ωB97X-D3(BJ) predicts that the gas-phase conversion of TaI5 to Ta(SiCl3)I4 via silylation by SiHCl3 with release of HI has an interatomic distance R(H-I) of the newly created bond in the second product of 1.61 Å and a MBO of the newly formed H–I bond in product 2 of 0.99.
rev-vdW-DF2 gives CH3CHI on Ru(0001) with 2.9 preadsorbed CH2CHCH2 per nm² (A = 1.02 nm²) (remark: this method missed its lab check on clean surfaces; an adsorbed state may be short-lived) an E_f [CH4(g)/HI(g)/H2(g) reference] of 0.91 eV and a shift in adsorption energy vs. the clean surface (positive if weaker) of -0.98 eV.
HSE06 (partly with r2SCAN force constants) + T-matrix and Boltzmann transport predicts that Bi incorporated on the In sublattice (Bi_In) in bixbyite indium(III) oxide (In site with C2 symmetry, charge state +2, free-carrier scattering neglected, defect concentration 1 × 10²⁰ cm⁻³) (remark: the same calculation in r2SCAN missed its lab check on dopants that give free carriers; the defect's scattering is probably a little low) has a k_L (T = 200 K) of 19.0 W m⁻¹ K⁻¹, a k_L (T = 400 K) of 8.68 W m⁻¹ K⁻¹ and a k_L (T = 600 K) of 5.93 W m⁻¹ K⁻¹.
r2SCAN on r2SCAN+rVV10 geometries predicts that a surface W atom (bonded to 10 W, and to 2 Cl of the adsorbate; 0.1 Å above the adsorbate-free surface's top heavy atom) beside reacted SnCl4 (split into Sn (on W) and 4 × Cl (on W)) on bare W(110) (coverage 0.88 per nm²) (remark: other products may be lower) has a W Bader charge (ground state) of 0.24 e and a Bader charge of W with the core hole (hole charge included) of -0.29 e.
r2SCAN+rVV10 predicts that a surface Ir atom (bonded to 9 Ir, and to N of the adsorbate; 0.1 Å above the adsorbate-free surface's top heavy atom) beside intact adsorbed tBuNH2 on pristine Ir(111) (adsorbed at a surface density of 0.98 × 10¹⁴ per cm²) has a shortest Ir–Ir bond length of 2.72 Å, an upper end of the Ir–Ir bond-length range of 2.75 Å and an Ir–N bond length to the adsorbate of 2.17 Å.
HSE06 predicts that interstitial Na (Na_i) in MgZnSe2 (magnesium zinc selenide) (P-4m2, #115) (ordered structure, atoms exchanged with the bulk elements) (remark: a lower state may be missing; not checked against measurements) has a formation energy with the Fermi level at midgap of -0.19 eV, a preferred defect charge q with the electron chemical potential at mid-gap of 1 e and a formation energy (charge +1, Fermi level at VBM) of -1.66 eV.
r2SCAN-D4/SMD//B3LYP-D4 with no outer waters and a literature proton hydration energy gives the ionization of [WOCl(OH)2(H2O)2] in water to its conjugate base [WOCl(OH)3(H2O)]⁻ and H⁺ (remark: the same calculation in ωB97M-V/SMD missed its lab check; the method's mean absolute error on like measurements is 4.0 log units) a pKa value at 25 °C of 2.5.
HSE06-D3(BJ) on r2SCAN+rVV10 geometries predicts that a bilayer of WSiGeN4 (N-Ge-N-W-N-Si-N from the bottom) on WSiGeN4 (N-Si-N-W-N-Ge-N from the bottom) in AbBcBbA BcCaCcB stacking (stacking notation starts at the bottom, capitals mark anions) (remark: not checked against measurements) has a dipole potential step (upper vacuum relative to lower vacuum) of 92.1 mV.
PBEsol gives VN (Fm-3m) (in tension along [111], other stresses relaxed) (remark: not checked against measurements; in r2SCAN the structure is unstable, or nearly so, even before it's strained; another distortion may set in much earlier; earlier instabilities weren't tested) an engineering tensile strain at peak stress of 52.5 %.
HSE06 predicts that an O–Zr defect pair (O_i–Zr_La) in hexagonal lanthana (charge +2, spin 1/2, about C1 symmetry, nucleus: O with 4 La at 2.37 to 2.40 Å, 2.76 Å from the atom with the most spin) has a l = 1 component of the spin population in the atom's PAW sphere of 0.031 electrons.
harmonic transition-state theory on r2SCAN+rVV10//rev-vdW-DF2 gives the reaction SiH3N(CH3)2* → N(CH3)2* + SiH3* on Si-terminated C54-TiSi2(111) precovered with 8.8 CH3 per nm² (1.36 nm² cell) (remark: the same calculation in rev-vdW-DF2 missed its lab check on clean surfaces' barriers; the barrier may be far too high, as the path may not begin at the reactant's lowest pose; the surface itself rearranges; the layer rearranges into a higher form than its reference, and a lower one may exist; may include a further rebuilding of the surface; the barrier may be far too high, as the top wasn't joined to the reactant; no saddle, as the path falls straight to the products; may be too fast, as any rise to the separated fragments isn't counted) a log10(reaction probability per collision from the gas) at 300 °C, site blocking by the layer ignored of -23.1.
HSE06 predicts that O vacancy near the amorphous HfO2/amorphous Al2O3 interface (at a depth of 0.1 Å in amorphous Al2O3 from interface 1, with 1 Al and 2 Hf nearest neighbors) (remark: one site in one model) has a total spin magnetization in charge state -2 of 0.00 μB and a minimum Al-Hf distance across the vacancy (q = -2) of 2.92 Å.